According to r2SCAN, Cu2Sb-type MnAlGe (P4/nmm) (+2% biaxial strain in the (110) plane) (remark: without LO-TO splitting) has a top zone-centre optical mode of 320 cm^-1.
At the rSCAN level, tetragonal PbTiO3 (P4mm) shows a computed minimum direct band gap of 3.356 eV.
At the PET-OMat-S (machine-learned potential) level, tetragonal LaScCo4Ni2C2 (I4/mmm, No. 139) shows a G_Hill of 44.92 GPa, a Young's modulus (Voigt–Reuss–Hill average) of 123.9 GPa, a largest normal-mode wavenumber at the simulation cell's Brillouin-zone center of 580.9 cm^-1 and a ν (Hill average) of 0.379.
According to PET-OMat-S (machine-learned potential), orthorhombic CaEuPdPtGe6 (Amm2, No. 38) has a polycrystalline transverse sound velocity of 1.736 km/s and a Θ_D (elastic) of 212.7 K.
At the r2SCAN+D3(BJ) level, monoclinic SbAs3O2S4 (Cm, No. 8) shows a cell volume per atom of 19.9 Å³ per atom.
According to LDA, tetragonal InGa2P3 (I-4m2, No. 119) (under 8 GPa) has a cell volume per atom of 19.9 Å³ per atom.
At the EAM (force field) level, TaPd (P4/nmm) (+0.8% uniaxial strain along [100]) shows a ΔE vs. the undeformed cell of 0.186 meV/atom and a tension-positive uniaxial stress of 0.451 GPa.
At the HSE06 level, cubic ScPdSn (F-43m, No. 216) (using the ScNiSn cell parameters) shows a DOS within ~0.2 eV of E_F of 0.669 states/eV per atom and a mean Fermi speed of 4.678 10⁵ m/s.
According to MACE-MPA-0 (machine-learned potential), BaSr2In3Sn3H3 (R3) has a cell volume per atom of 25.0 Å³ per atom.
At the PBEsol level, InGa5PBi5 (Pmm2) shows a cell volume per atom of 30.5 Å³ per atom.
According to PET-OMat-S+D3(BJ) (machine-learned potential), monoclinic Zn6Te5S (Cm, No. 8) has a B_0 of 26 GPa.
According to r2SCAN, tetragonal AgSb2Sn (P4mm, No. 99) has a DOS within ~0.2 eV of E_F of 0.514 states/eV per atom and a mean Fermi speed of 8.962 10⁵ m/s.